NbP2 (niobium diphosphide) (Immm) | vdW-DF | calculated band gap: 0.00 eV
As2Be2Sr (P-3m1) | GGA-PBEsol (remark: doubtful) | static permittivity: 16.3
In2P4SnZn (I-42m) | LDA | elastic Debye temperature: 329.4 K
gamma-copper monoiodide (F-43m) | r²SCAN | energy of formation: -0.31 eV per atom [expt.: formation enthalpy = -68.2 kJ/mol (298 K)]
AgAl3Fe2 (P4/mmm) | PBEsol+SOC | net moment: 0.13 μB per atom
FeSbY3 (Pm-3m) | PET-OMat-S (machine-learned potential) | energy of formation: -0.24 eV per atom
Cs2ScAlTe4 (C2), +2% biaxial strain in the (001) plane | r²SCAN (remark: without LO-TO splitting) | top optical phonon: 340 cm⁻¹
Ag2B2S2SeTe (C2), under biaxial strain of +3.6% in the (001) plane | r²SCAN | calculated band gap: 1.61 eV
Cu2FePd (P4mm) | WC | net moment: 0.77 μB per atom
Br3F2HI3Sc3 (Cm) | HSE06+D3(BJ) | volume: 21.6 Å³ per atom
Hf3N3Ta (R3m), lattice parameters set to Hf3ZrN3 values | HSEsol | calculated band gap: 0.00 eV
InPS3Se (P1), +1.5% uniaxial strain along [001] | HSE06 | calculated smallest direct gap: 3.313 eV
Mg2SeTe3Zn2 (P-4m2) | GGA-PBEsol | lowest optical phonon at the zone centre (negative if imaginary): 36.55 cm⁻¹
N4SiSnZn2 (Pm) | r²SCAN (remark: doubtful: the gap is so narrow that the bands may be inverted) | mean electron mass: 0.14 electron masses
Ga7InS2Se6 (P3m1), +1% [11-20] uniaxial strain | MACE-MPA-0+D3(BJ) (machine-learned potential) | lowest optical phonon at the zone centre (negative if imaginary): 10.60 cm⁻¹
AsLuO6Sr2 (Fm-3m) | GGA-PBEsol | bulk modulus: 161 GPa